{"formula": "PdRuGe", "sg": "P4/nmm, tetragonal", "case": "(001) plane strained biaxially by -1.5%", "xc": "PET-OMat-S (machine-learned potential)", "cell volume per atom [A^3/atom]": 15.4}
{"formula": "Zn₃HgS₄", "sg": "P3m1, trigonal", "xc": "WC", "electron band mass [m₀]": 0.13}
{"formula": "InAu3O2", "sg": "Pmma", "case": "+1.5% uniaxial strain along [001]", "xc": "SCAN", "theoretical bandgap energy [eV]": 0.00}
{"formula": "TiHfBN", "sg": "R3m, rhombohedral", "case": "(0001) plane strained biaxially by -1%", "xc": "GGA-PBE", "lattice parameter along the a axis [angstrom]": 3.159, "cell length c [angstrom]": 16.02, "mass density [g/cm3]": 9.039, "nearest-neighbor distance averaged over all atoms [angstrom]": 2.229, "minimum first-shell distance around Ti [angstrom]": 2.212, "longest Ti–neighbour distance in the first coordination sphere [angstrom]": 2.238}
{"formula": "wurtzite MgTe", "sg": "P6₃mc, hexagonal", "case": "(112̄0) plane strained biaxially by +0.8%", "xc": "GW (G₀W₀@PBE)", "theoretical minimum direct band gap [eV]": 3.473, "experimental value": "unstrained MgTe (β, wurtzite, P63mc): band gap 3.49 eV (direct)"}
{"formula": "Ru₃Se₄", "case": "free-standing 2D crystal", "xc": "GGA-PBEsol", "D(E) averaged from about 0.2 eV below to about 0.2 eV above E_F [states/eV per atom]": 0.755}
{"formula": "V₂TaNbO₈", "sg": "Pm, monoclinic", "case": "(001) plane strained biaxially by +1.5%", "xc": "GGA-PBE", "net magnetization [Bohr magnetons per atom]": 0.33}
{"formula": "AlScN₂", "sg": "P4/mmm, tetragonal", "xc": "HSE06 hybrid DFT", "theoretical minimum direct band gap [eV]": 1.867}
{"formula": "BAlN₂", "sg": "Cm, monoclinic", "xc": "GGA-PBE", "mass density [g/cm3]": 3.312, "nearest-neighbor distance averaged over all atoms [angstrom]": 1.671, "lattice parameter along the a axis [angstrom]": 10.49, "cell parameter along the b axis [angstrom]": 2.840, "cell length c [angstrom]": 4.999, "β (conventional cell) [°]": 117.7}
{"formula": "Cr₂Mo₅", "sg": "Fmmm, orthorhombic", "case": "(001) plane strained biaxially by +1%", "xc": "MACE-MPA-0 (machine-learned potential)", "strain energy E_s [meV atom⁻¹]": 4.055, "half-trace of the in-plane stress tensor (compression negative) [GPa]": 4.331}
{"formula": "ZrHfN₂", "sg": "Amm2, orthorhombic", "xc": "DFT-LDA", "D(E) averaged from about 0.4 eV below to about 0.4 eV above E_F [states/eV per atom]": 0.253}
{"formula": "Cd5S4Te", "sg": "R3m", "xc": "GGA-PBEsol", "ΔE_f [eV atom⁻¹]": -0.55}